Simulation summary

1. bare Ru(0001) versus dried amorphous SiO2, with strained, exposed Si and 1.4 free OH per nm², initial uptake of tricarbonyl(trimethylenemethane)ruthenium after the inhibitor aniline (100 Pa; a layer with a one-molecule gap in each cell wherever it stays), precursor at 10 Pa: transition-state theory on rev-vdW-DF2//r²SCAN+rVV10 (no better than guessing on published processes) (remark: this method missed its lab check on sticking probabilities; first steps on ideal surfaces, not a film's selectivity; one patch of a glass that a learned potential made; the limits are for a further step that takes 1 s or no time; the slab has a lower form; this approach missed its lab check on selectivity; uptake on Ru(0001) may be too high) lower limit of log10 of the uptake rate on Ru(0001) over that on dried SiO2 (250 °C) 8.2, lower limit of log10 of the uptake rate on Ru(0001) over that on dried SiO2 (350 °C) 7.7, upper limit of log10 of the uptake rate on Ru(0001) over that on dried SiO2 (250 °C) 12.0, upper limit of log10 of the uptake rate on Ru(0001) over that on dried SiO2 (350 °C) 12.9